Simulation summary

According to PBEsol+U, AgNiF₄ (space group No. 14) (++−− spin pattern) (remark: doubtful) has an energy relative to the FM-initialized state of 11.15 meV per Ni atom.